First-principles data

Task: estimate the r2SCAN result for Y6MnAs2 (space group No. 189).
Answer: lattice constant a 7.889 angstrom, length of lattice vector c 4.312 angstrom, mass density 5.275 g/cm³, mean distance to the closest neighbouring atom 3.038 angstrom and minimum distance between any two atoms 2.918 angstrom

Task: estimate the r2SCAN result for Pb substituting for Sn (Pb_Sn) in VSnO2 (space group No. 166) (x_Pb = 14.3%).
Answer: lattice constant a 3.088 angstrom, length of lattice vector c 19.91 angstrom, average nearest-neighbor distance at the 2-coordinate dopant site 2.421 angstrom and relative variation of the volume per atom 1.408 %

Q: What does PBEsol give for HfTiSi4 (space group F222)?
A: The lattice constant a is 4.888 angstrom, the lattice parameter b is 8.361 angstrom, the length of lattice vector c is 8.709 angstrom, the mass density is 6.320 g/cm³, the mean distance to the closest neighbouring atom is 2.578 angstrom and the minimum distance between any two atoms is 2.562 angstrom.

Q: What does PBEsol give for a (11-20) thin film of Sc2SiS (roughly 7 Å in thickness, corresponding to a {110} face of the cubic parent)?
A: The lattice constant a is 6.366 angstrom, the lattice parameter b is 6.623 angstrom, the mean distance to the closest neighbouring atom is 2.551 angstrom and the geometric thickness (center to center of the outermost atoms) is 5.857 angstrom.

Q: What does r2SCAN give for Ga substituting for Si (Ga_Si) in CaRh2Si2 (space group No. 139) (1 out of 10)?
A: The lattice constant a is 4.089 angstrom, the length of lattice vector c is 10.02 angstrom, the average nearest-neighbor distance at the 5-coordinate dopant site is 2.494 angstrom and the relative variation of the volume per atom is 0.980 %.

Task: estimate the r2SCAN result for BeHg3Te4 (space group No. 38).
Answer: lattice constant a 4.471 angstrom, lattice parameter b 8.972 angstrom and length of lattice vector c 12.75 angstrom

Task: estimate the r2SCAN result for Cd substituting for Si (Cd_Si) in A15 Mo3Si (x_Cd = 12.5%).
Answer: lattice constant a 4.907 angstrom, average nearest-neighbor distance at the 12-coordinate dopant site 2.804 angstrom and relative variation of the volume per atom 1.375 %

Q: What does r2SCAN give for Pb substituting for Ga (site 3 of 5) in Ga5P4Sb (space group Cm) (1 in 15)?
A: The lattice constant a is 13.25 angstrom, the lattice parameter b is 3.961 angstrom, the length of lattice vector c is 9.805 angstrom, the average nearest-neighbor distance at the 4-coordinate dopant site is 2.754 angstrom and the relative variation of the volume per atom is 2.566 %.

Q: What does r2SCAN give for Au substituting for Sn (Au_Sn) in kesterite Cu2ZnSnS4 (1 out of 4)?
A: The lattice constant a is 5.416 angstrom, the length of lattice vector c is 10.72 angstrom, the average nearest-neighbor distance at the 4-coordinate dopant site is 2.426 angstrom and the relative variation of the volume per atom is -0.896 %.

Q: What does rev-vdW-DF2 give for P (space group No. 164)?
A: The lattice constant a is 3.298 angstrom, the length of lattice vector c is 4.080 angstrom, the mass density is 2.676 g/cm³, the mean distance to the closest neighbouring atom is 2.274 angstrom and the mean spacing of neighbouring layers is 4.080 angstrom.
In the lab, P (yellow (white) phosphorus, I-43m) shows a density of 1.82 g/cm³ (293 K).

Q: What does r2SCAN+rVV10 give for Sb substituting for Te (Sb_Te) (site 1 of 3) in NbW3S5Te3 (space group No. 156) (1 out of 12)?
A: The lattice constant a is 3.336 angstrom, the length of lattice vector c is 26.13 angstrom, the average nearest-neighbor distance at the 3-coordinate dopant site is 2.778 angstrom and the relative variation of the volume per atom is 0.068 %.

Q: What does r2SCAN give for CaRhAl11 (space group No. 2)?
A: The lattice constant a is 5.155 angstrom, the lattice parameter b is 6.860 angstrom and the length of lattice vector c is 7.150 angstrom.

Task: estimate the HSE06 result for Cd substituting for Ca (Cd_Ca) in Ca2Ga2O5 (space group No. 46) (1 out of 8).
Answer: lattice constant a 14.51 angstrom, lattice parameter b 5.575 angstrom, length of lattice vector c 5.371 angstrom, average nearest-neighbor distance at the 7-coordinate dopant site 2.442 angstrom and relative variation of the volume per atom -0.306 %

Task: estimate the r2SCAN result for Sn substituting for Zn (Sn_Zn) in orthorhombic Cu2ZnSiS4 (1 out of 4).
Answer: lattice constant a 7.576 angstrom, lattice parameter b 6.359 angstrom, length of lattice vector c 6.137 angstrom, average nearest-neighbor distance at the 4-coordinate dopant site 2.720 angstrom and relative variation of the volume per atom 3.125 %

Task: estimate the r2SCAN result for Ir substituting for Co (Ir_Co) (next to 9 Co and 3 Ni) in Co3Ni2Cu2 (space group No. 160) (x_Ir = 16.7%).
Answer: lattice constant a 2.525 angstrom, length of lattice vector c 43.06 angstrom, average nearest-neighbor distance at the 12-coordinate dopant site 2.563 angstrom and relative variation of the volume per atom 4.108 %

Q: What does r2SCAN give for Ru substituting for Ta (Ru_Ta) in Ba2BiTaO6 (space group No. 148) (1 out of 4)?
A: The lattice constant a is 6.068 angstrom, the length of lattice vector c is 14.70 angstrom, the average nearest-neighbor distance at the 6-coordinate dopant site is 1.973 angstrom and the relative variation of the volume per atom is -0.950 %.

Task: estimate the r2SCAN result for Se substituting for Cl (Se_Cl) in Cs2NaFeCl6 (space group No. 139) (1 out of 18).
Answer: lattice constant a 7.339 angstrom, length of lattice vector c 10.37 angstrom, average nearest-neighbor distance at the doped site 2.214 angstrom and relative variation of the volume per atom 0.368 %

Task: estimate the r2SCAN result for Cr substituting for W (Cr_W) in triclinic CuWO4 (1 out of 4) (remark: not the ground state).
Answer: lattice constant a 4.679 angstrom, lattice parameter b 4.834 angstrom, length of lattice vector c 5.804 angstrom, average nearest-neighbor distance at the 6-coordinate dopant site 1.888 angstrom and relative variation of the volume per atom -2.714 %

Task: estimate the r2SCAN result for Y2ZrP3 (space group I4/mmm).
Answer: lattice constant a 3.919 angstrom, length of lattice vector c 16.57 angstrom, mass density 4.723 g/cm³, mean distance to the closest neighbouring atom 2.718 angstrom and minimum distance between any two atoms 2.677 angstrom

Q: What does r2SCAN give for Zn substituting for Au (Zn_Au) (6-fold site) in LaAu5 (space group No. 191) (x_Zn = 6.67%)?
A: The lattice constant a is 5.612 angstrom, the length of lattice vector c is 4.606 angstrom, the average nearest-neighbor distance at the 6-coordinate dopant site is 2.707 angstrom and the relative variation of the volume per atom is -0.735 %.

Task: estimate the r2SCAN result for Zr6AlO (space group R-3).
Answer: lattice constant a 8.477 angstrom and length of lattice vector c 7.646 angstrom

Task: estimate the PBEsol result for Ag substituting for Fe (Ag_Fe) in Fe3Ge (space group No. 221) (1 out of 24).
Answer: lattice constant a 3.603 angstrom, average nearest-neighbor distance at the 12-coordinate dopant site 2.619 angstrom and relative variation of the volume per atom 1.579 %

Task: estimate the r2SCAN result for Ra2LuMoO6 (space group No. 225).
Answer: lattice constant a 8.405 angstrom, mass density 9.162 g/cm³, mean distance to the closest neighbouring atom 2.204 angstrom and minimum distance between any two atoms 1.982 angstrom

Q: What does r2SCAN+D3(BJ) give for In substituting for Sn (In_Sn) (site 2 of 3) in HfSn3S8 (space group No. 6) (1 out of 6)?
A: The lattice constant a is 6.409 angstrom, the lattice parameter b is 3.647 angstrom, the length of lattice vector c is 11.67 angstrom, the average nearest-neighbor distance at the 6-coordinate dopant site is 2.613 angstrom and the relative variation of the volume per atom is -1.217 %.